First-principles data

SnGeSeTe (space group R3m, rhombohedral) by DFT (PBEsol) -> calculated smallest direct gap 0.237 eV
Hf3Fe8Ga (space group Cm), neutral Fe-on-Hf antisite (next to 12 Fe, 3 Ga and 1 Hf), 36-atom cell by DFT (r2SCAN) -> density of states within about 0.4 eV of the Fermi level 0.604 states/eV per atom, spin polarisation near the Fermi level -23.30 %, net spin moment of the cell 50.88 μB, largest spin moment on one atom 3.025 μB
LaAg$_{2}$O$_{4}$ (space group C2/c, monoclinic), neutral O vacancy (V$_{O}$), 28-atom cell, from the pure elements by SevenNet-l3i5 (machine-learned potential) -> formation energy 1.19 eV
Sr$_{4}$PSbI$_{2}$ (space group P2/m, monoclinic), Ge dopant on a Sb site (Ge$_{Sb}$), 1 in 4 by TASK -> net spin moment of the cell 0.969 μB, largest spin moment on one atom 0.335 μB
NbCoP(010) slab (space group Pnma, orthorhombic), 5.4 Å film by HISS -> density of states within about 0.2 eV of the Fermi level 0.416 states/eV per atom
TeBr$_{4}$ (space group C2/c, monoclinic), neutral He interstitial (He$_{i}$), 30-atom cell, Te-rich by HSE06+D3(BJ) (remark: doubtful: it includes the strain energy of another functional's geometry) -> formation energy 0.25 eV
Zn$_{3}$Se$_{2}$Te (space group Cc, monoclinic) by r2SCAN+D4 -> volume 24.3 Å³ per atom
BaAgSi (space group P63/mmc), (11-20) surface, 8.7 Å film by MS0 (remark: doubtful: it includes the strain energy of another functional's geometry) -> surface energy 0.76 J/m²
IrCo$_{2}$NiGa$_{4}$(11-20) slab (space group R-3m, rhombohedral), 10.3 Å film by PET-OMat-S (machine-learned potential) -> surface energy 1.10 J/m²
HfZrSe2Te2 (space group C2/m) by MS-B86bl -> density of states within about 0.4 eV of the Fermi level 0.251 states/eV per atom
zinc-blende BeSe (space group F-43m, cubic) by DD-PBE0 -> calculated widest gap near the Fermi level 3.815 eV, calculated gap between filled and empty levels 3.815 eV; vs measured: band gap 4.2 eV
WTiSiC$_{3}$(11-20) slab (space group P3m1, trigonal), 4.7 Å film by DFT (PBEsol) -> ionization energy 4.54 eV